| crystal | symmetry | system | theory | remark | result |
|---|---|---|---|---|---|
| Nb2O5 | Cmmm | under uniaxial strain of -1.2% in the [100] direction | SevenNet-l3i5 (machine-learned potential) | - | total energy per atom referenced to zero strain 1.181 meV atom⁻¹; axial stress under uniaxial loading (tensile positive) -2.156 GPa |
| LiAg2Al | Fm-3m | - | r2SCAN+D3(BJ) | - | DOS within ~0.2 eV of EF 0.253 states/eV per atom; average Fermi velocity 12.86 10⁵ m/s |
| IrPt2NiSi4 | Pm | - | PET-OMat-S (machine-learned potential) | - | G_Hill 81.60 GPa; Hill-averaged Young's modulus 213.3 GPa; isotropic Poisson ratio (VRH) 0.307; speed of sound (longitudinal, polycrystalline) 5.191 km/s; aggregate shear-wave velocity VS 2.739 km/s; θD^el 374.9 K |
| MnCo3 | P-6m2 | - | PBE | - | atomic volume 10.7 Å^3/atom |
| TiCu | P-6m2 | biaxially strained by -2.4% in the (0001) plane | PBEsol | doubtful | total energy per atom referenced to zero strain 12.80 meV atom⁻¹ |
| TaPtS2Se2 | P-3m1 | biaxially strained by -1% in the (0001) plane | MS2 | - | DOS within ~0.2 eV of EF 0.309 states/eV per atom |
| AlNbO4 | P21 | - | PBEsol+U | doubtful | me* 2.43 m_0 |
| TaNbO5 | P21/m | under uniaxial strain of -2.4% in the [010] direction | PET-OMat-S (machine-learned potential) | - | total energy per atom referenced to zero strain 5.810 meV atom⁻¹; axial stress under uniaxial loading (tensile positive) -5.338 GPa |